First-principles data

PBE0-D3(BJ) predicts that the gas-phase reaction OsO4 → OsO3 + O has a length of the Os-O bond to the dissociating ligand before dissociation of 1.686 angstrom, a cumulative Wiberg-Mayer bond order of the leaving ligand to the remaining fragment of 1.41, a relaxed force constant of the cleaved bond, before cleavage of 929 N/m, a q_Bader(leaving ligand) in the reactant of -0.72 e and an electronic bond dissociation energy without fragment relaxation of 530 kJ mol⁻¹.